Calculated properties

When Ge at the Si position adjacent to C at the Si position in α-quartz SiO$_2$ (charge 0, C1 symmetry, local vibrational mode: the 2nd highest of 5, in a phonon gap) is calculated with r2SCAN (remark: its lab check passed, but had no case like this), the harmonic vibrational wavenumber is 1004 cm^-1 and the harmonic frequency with ¹³C substituted for ¹²C at the defect C atom is 987 cm^-1.